α-cristobalite SiO2(101) surface with 4.9 single silanol groups/nm², reaction Y-O-H* + Zr(NMe2)4 → Y-O-Zr(NMe2)3* + HNMe2 (next cycle's ligand exchange; following O-H* + YCp3 → O-Y(C5H5)2* + CpH and then O-Y(C5H5)2* + H2O → O-Y(C5H5)(OH)* + CpH and then O-Y(C5H5)(OH)* + H2O → O-Y(OH)2* + CpH; the grafted Y is bonded to three O and one OH of the surface), 1.63 nm² supercell | r²SCAN+rVV10 (remark: a surface group had already gained or lost an atom, unlike in the equation; the starting fragment isn't quite the equation's) | TS bond length of the new H-N bond 1.37 Å | TS bond length of the new Zr-O bond 2.11 Å | TS bond length of the scissile O-H bond 1.16 Å | TS bond length of the scissile Zr-N bond 2.24 Å | saddle-point imaginary-mode frequency (lower bound) 971 1/cm
hydroxylated bixbyite In2O3(111) with 3.4 bridging OH/nm², reaction O-Sn(tBu)(NMe2)2* + H2O → O-Sn(tBu)(NMe2)(OH)* + HNMe2 (co-reactant's ligand exchange; following O-H* + Sn(tBu)(NMe2)3 → O-Sn(tBu)(NMe2)2* + HNMe2; the grafted Sn is bonded to one O of the surface), 1.78 nm² surface cell | r²SCAN+rVV10 | d(H–N) at the TS (bond formed) 1.30 Å | d(Sn–O) at the TS (bond formed) 2.42 Å | d(O–H) at the TS (bond cleaved) 1.21 Å | d(In–N) at the TS (bond cleaved) 3.90 Å | d(Sn–N) at the TS (bond cleaved) 2.17 Å | lower bound on the imaginary mode frequency at the first-order saddle point 867 1/cm
(0001) surface of β-Si3N4 covered with NH2 (6.0 nm⁻²) and NH (6.0 nm⁻²), reaction N-SiH2(NMe2)* + NH3 → N-SiH2(NH2)* + HNMe2 (co-reactant's ligand exchange; following N-H* + SiH2(NMe2)2 → N-SiH2(NMe2)* + HNMe2; the grafted Si is bonded to one NH of the surface), 1.50 nm² supercell | r²SCAN+rVV10 | TS bond length of the new H-N bond 1.23 Å | TS bond length of the new Si-N bond 2.08 Å | TS bond length of the scissile N-H bond 1.37 Å | TS bond length of the scissile Si-N bond 1.89 Å | saddle-point imaginary-mode frequency (lower bound) 1098 1/cm